ruthenium monosilicide (Pm-3m), W diffusing by the vacancy mechanism, substituting for Si, as a complex with a vacant Si site
functional: r2SCAN meta-GGA
Bader charge on W in the most stable configuration: 1.06 e
magnetic moment of W in the lowest-energy state: 0 μ_B
ΔV_rel (ground state): 0.9 Å³
closest W-Ru contact in the lowest-energy structure: 2.54 Å
closest W-Si contact in the lowest-energy structure: 2.91 Å

an extra W atom in amorphous GeS2, charge +3, mean over cells' lowest sites
functional: r2SCAN meta-GGA
remark: a learned potential made the glass; charge or spin leaves the guest in some cells; the guest binds to a flaw of the glass in some cells
q_Bader(W): 1.77 e
total spin moment of the cell: 1 μ_B

HZO (Pc), W_Hf-Mg_Hf associate, polar orthorhombic phase, Hf and Zr in alternate (001) planes, charge 0, atom: W with 7 O at 1.79 to 2.22 Å, part of the defect
functional: r2SCAN meta-GGA
ground-state Bader charge of W: 3.03 e

Ni2Al3 (P-3m1), W diffusing by the vacancy mechanism, substituting for Al, as a complex with a vacant Al site
functional: r2SCAN meta-GGA
Bader atomic charge of tungsten in the transition-state configuration: 0.16 e
W magnetic moment at the saddle point: 0 μ_B
V_rel (saddle point): -3.6 Å³
nearest tungsten-nickel distance at the transition state: 2.32 Å
nearest tungsten-aluminum distance at the transition state: 2.66 Å

2H-tungsten diselenide, Re_W-P_Se associate, 2H stacking, cell parameters taken from experiment, defect charge 0
functional: r2SCAN meta-GGA
average net Bader charge of 2 tungsten atoms at a distance of 4.2 Å from the defect centre: 1.10 e

SiO2(101) (α-cristobalite, single SiOH: 4.9 nm⁻²), W atom (in C5O5W; bonded to 5 C, and to O of the surface) of the adsorbed product of the step W(CO)6 → W(CO)5* + CO, surface coverage 0.61 nm⁻²
functional: r²SCAN on r²SCAN+rVV10 geometries
remark: the product may have lower forms
ground-state Bader charge of W: 1.59 e
QTAIM charge of W in the presence of the core hole, including the hole's charge: 1.36 e
number of electrons gained by the adsorbate on core-hole formation from Bader analysis, which overestimates the charge transfer: 0.09

ScAl (Pm-3m), W diffusing by the vacancy mechanism, substituting for Al, as a complex with a vacant Al site
functional: r2SCAN meta-GGA
Bader charge on W in the most stable configuration: -2.03 e
magnetic moment of W in the lowest-energy state: 0 μ_B
ΔV_rel (ground state): -3.7 Å³
closest W-Sc contact in the lowest-energy structure: 2.89 Å
closest W-Al contact in the lowest-energy structure: 3.27 Å

bare W(110), surface W atom (bonded to 10 W, and to O and 2 N of the adsorbate; 0.1 Å above the adsorbate-free surface's top heavy atom) beside intact adsorbed N2O, coverage 0.88 per nm²
functional: r²SCAN on r²SCAN+rVV10 geometries
remark: at best metastable, as a reacted form is lower
ground-state Bader charge of W: 0.60 e
QTAIM charge of W in the presence of the core hole, including the hole's charge: 0.05 e

single interstitial W atom in a-Si2N2O, q = 0, mean over supercells
functional: r2SCAN meta-GGA
remark: a learned potential made the glass
QTAIM charge of W at the transition state of migration: 0.83 e
net spin moment at the migration saddle point: 2 μ_B
nearest-neighbour distance of W at the migration saddle point: 1.97 Å
host strain energy at the saddle point of the hop: 5.08 eV

an extra W atom in amorphous In2O3, charge +6, mean over cells
functional: r2SCAN meta-GGA
remark: a learned potential made the glass; a saddle is unconfirmed
QTAIM charge of W at the transition state of migration: 2.96 e
net spin moment at the migration saddle point: 0.0 μ_B
nearest-neighbour distance of W at the migration saddle point: 1.83 Å
host strain energy at the saddle point of the hop: 14.80 eV

OsAl (Pm-3m), W migration by the vacancy mechanism, on Al's site, paired with a vacancy of Al
functional: r2SCAN meta-GGA
remark: in the lowest pair an atom of Os has filled the Al vacancy and left its own site empty
Bader charge on W in the most stable configuration: 1.04 e
magnetic moment of W in the lowest-energy state: 0 μ_B
ΔV_rel (ground state): 1.8 Å³
closest W-Os contact in the lowest-energy structure: 2.58 Å
closest W-Al contact in the lowest-energy structure: 2.93 Å